compound  space group  functional  calculated band gap Eg [eV]
SnSi2  C2/m, monoclinic  PBE  0.27